Relaxed structures from a DFT study of perovskite BaZrO3 with 1 Sc for Zr and 1 interstitial H in 8 formula units; lowest arrangement found, stress-free

They can include metastable forms, forms that only their symmetry keeps from distorting, and reference structures, such as a clean host or a free molecule. Many lattices were held, and may come from another functional. Learned potentials proposed many of the starting structures, and made any amorphous part.

A crystal, started in the perovskite structure (Ba8ScZr7HO24), relaxed in PBEsol with the lattice free:
{"group": "Pm", "cell": {"a": 8.313, "b": 8.395, "c": 8.368, "beta": 90.46}, "sites": [["Ba", "2c", 0.0007, 0.2498, 0.0073], ["Ba", "2c", 0.4949, 0.2393, 0.5042], ["Ba", "2c", 0.5004, 0.2462, 0.0073], ["Ba", "2c", 0.9959, 0.2505, 0.4993], ["H", "1b", 0.6482, 0.5, 0.4634], ["O", "1a", 0.0014, 0, 0.2766], ["O", "1a", 0.2261, 0, 0.0039], ["O", "1a", 0.2701, 0, 0.504], ["O", "1a", 0.4987, 0, 0.7747], ["O", "1a", 0.4992, 0, 0.2323], ["O", "1a", 0.7276, 0, 0.503], ["O", "1a", 0.7724, 0, 0.0016], ["O", "1a", 0.9988, 0, 0.7288], ["O", "1b", 0.0043, 0.5, 0.2272], ["O", "1b", 0.2176, 0.5, 0.5047], ["O", "1b", 0.2819, 0.5, 0.0046], ["O", "1b", 0.4994, 0.5, 0.7168], ["O", "1b", 0.5059, 0.5, 0.3036], ["O", "1b", 0.7141, 0.5, 0.0002], ["O", "1b", 0.7635, 0.5, 0.5001], ["O", "1b", 0.9965, 0.5, 0.7746], ["O", "2c", 0.2493, 0.25, 0.7546], ["O", "2c", 0.2532, 0.2496, 0.2537], ["O", "2c", 0.7486, 0.2508, 0.7518], ["O", "2c", 0.7542, 0.2489, 0.2478], ["Sc", "1b", 0.7571, 0.5, 0.2361], ["Zr", "1a", 0.247, 0, 0.7547], ["Zr", "1a", 0.2486, 0, 0.2535], ["Zr", "1a", 0.75, 0, 0.7537], ["Zr", "1a", 0.7503, 0, 0.2526], ["Zr", "1b", 0.2507, 0.5, 0.7528], ["Zr", "1b", 0.255, 0.5, 0.257], ["Zr", "1b", 0.7466, 0.5, 0.7639]]}

A crystal, started in the perovskite structure (Ba8ScZr7HO24), relaxed in r2SCAN+rVV10 with the lattice free:
{"group": "Pm", "cell": {"a": 8.353, "b": 8.411, "c": 8.407, "beta": 90.37}, "sites": [["Ba", "2c", 0.0005, 0.2498, 0.0071], ["Ba", "2c", 0.4945, 0.2389, 0.5031], ["Ba", "2c", 0.5004, 0.2468, 0.0077], ["Ba", "2c", 0.9966, 0.2505, 0.4993], ["H", "1b", 0.6487, 0.5, 0.4687], ["O", "1a", 0.0009, 0, 0.2671], ["O", "1a", 0.2349, 0, 0.0038], ["O", "1a", 0.2615, 0, 0.5037], ["O", "1a", 0.4985, 0, 0.7663], ["O", "1a", 0.4988, 0, 0.2408], ["O", "1a", 0.7355, 0, 0.5033], ["O", "1a", 0.7628, 0, 0.0018], ["O", "1a", 0.9988, 0, 0.7388], ["O", "1b", 0.0037, 0.5, 0.2335], ["O", "1b", 0.225, 0.5, 0.5043], ["O", "1b", 0.2752, 0.5, 0.0038], ["O", "1b", 0.5004, 0.5, 0.7222], ["O", "1b", 0.5047, 0.5, 0.2935], ["O", "1b", 0.7229, 0.5, 0.0004], ["O", "1b", 0.7617, 0.5, 0.5005], ["O", "1b", 0.997, 0.5, 0.7675], ["O", "2c", 0.2494, 0.2501, 0.7542], ["O", "2c", 0.2522, 0.2495, 0.2534], ["O", "2c", 0.7487, 0.2509, 0.7517], ["O", "2c", 0.7529, 0.2489, 0.2494], ["Sc", "1b", 0.7561, 0.5, 0.2373], ["Zr", "1a", 0.2471, 0, 0.7548], ["Zr", "1a", 0.2483, 0, 0.253], ["Zr", "1a", 0.7497, 0, 0.7537], ["Zr", "1a", 0.7501, 0, 0.2528], ["Zr", "1b", 0.2509, 0.5, 0.7523], ["Zr", "1b", 0.2542, 0.5, 0.2563], ["Zr", "1b", 0.7476, 0.5, 0.7645]]}

A crystal, started in the perovskite structure (Ba8ScZr7HO24), relaxed in LDA with the lattice free:
{"group": "Pm", "cell": {"a": 8.244, "b": 8.337, "c": 8.294, "beta": 90.51}, "sites": [["Ba", "2c", 0.0008, 0.2502, 0.0071], ["Ba", "2c", 0.4956, 0.2394, 0.5049], ["Ba", "2c", 0.5006, 0.2463, 0.0073], ["Ba", "2c", 0.9954, 0.2513, 0.4992], ["H", "1b", 0.6456, 0.5, 0.4588], ["O", "1a", 0.0015, 0, 0.2805], ["O", "1a", 0.2224, 0, 0.0041], ["O", "1a", 0.2733, 0, 0.5042], ["O", "1a", 0.4989, 0, 0.7781], ["O", "1a", 0.4994, 0, 0.2292], ["O", "1a", 0.7245, 0, 0.503], ["O", "1a", 0.7763, 0, 0.0017], ["O", "1a", 0.9988, 0, 0.7248], ["O", "1b", 0.0045, 0.5, 0.2263], ["O", "1b", 0.2157, 0.5, 0.5048], ["O", "1b", 0.2837, 0.5, 0.0052], ["O", "1b", 0.499, 0.5, 0.7153], ["O", "1b", 0.5071, 0.5, 0.307], ["O", "1b", 0.7118, 0.5, 0.0004], ["O", "1b", 0.7621, 0.5, 0.4996], ["O", "1b", 0.9965, 0.5, 0.7761], ["O", "2c", 0.2493, 0.25, 0.7551], ["O", "2c", 0.2538, 0.2498, 0.2537], ["O", "2c", 0.7487, 0.2507, 0.7516], ["O", "2c", 0.7545, 0.2493, 0.2477], ["Sc", "1b", 0.7578, 0.5, 0.2359], ["Zr", "1a", 0.2469, 0, 0.7548], ["Zr", "1a", 0.2488, 0, 0.2538], ["Zr", "1a", 0.7503, 0, 0.7537], ["Zr", "1a", 0.7506, 0, 0.2526], ["Zr", "1b", 0.2507, 0.5, 0.7531], ["Zr", "1b", 0.2556, 0.5, 0.2573], ["Zr", "1b", 0.7463, 0.5, 0.7629]]}
